DFT results

crystal	symmetry	case	functional	remark	result
(010)-oriented orthorhombic Sc$_{3}$As$_{2}$S surface	Immm	8.0 Å film	HSE03	-	calculated band gap 0.0 eV
(001)-oriented scheelite-type calcium molybdate surface	I4$_{1}$/a	11.3 Å film	r²SCAN	-	surface energy 0.6 J/m2
rhombohedral Sb$_{4}$Te$_{2}$S	R-3m	-	r²SCANh	doubtful	calculated widest gap near the Fermi level 0.313 eV; calculated gap between filled and empty levels 0.313 eV
FeAu4	-	(101) film, about 8 Å thick ({551} on the underlying cubic axes), with Cu for the outermost Au	LDA	-	work function 5.1 eV
rhombohedral Ta$_{3}$W$_{3}$Mo	R3m	-	GGA-PBEsol	-	volume 16 Å³/atom
trigonal Ag$_{2}$IrF$_{6}$	P-31m	O$_{\mathrm{i}}^{0}$ center, 27-atom cell, from the pure elements	r²SCAN+rVV10	doubtful: it includes the strain energy of another functional's geometry	formation energy -0.4 eV
tetragonal phosphonium bromide	P4/nmm	H$_{\mathrm{i}}^{0}$ center, 48-atom cell	r²SCAN+D3(BJ)	-	net spin moment of the cell 1 μB
monoclinic BaCaAl$_{4}$O$_{8}$	Pm	-	mBJ	-	hole mass (harmonic mean over directions) 2.781 m_e; median energy of the optical transitions 13.68 eV